orthorhombic MoIn₂SbO₈ (Cmmm)
functional: r²SCAN
hole mass (harmonic mean over directions): 0.943 m_e
largest spin moment on one atom: 0.863 μB

BaSrCl4 (P4/mmm), +2.4% biaxial strain in the (110) plane
functional: PBE0
calculated smallest direct gap: 7.089 eV

orthorhombic V₂Cu₃Ni₃ (Pmmm)
functional: GGA-PBEsol
volume: 12 Å³ per atom

cubic PbTi₂HfO₆ (Fm3̄m), at p = 8 GPa
functional: PBEsol+SOC
remark: doubtful
magnetic moment: 0.1 μB per atom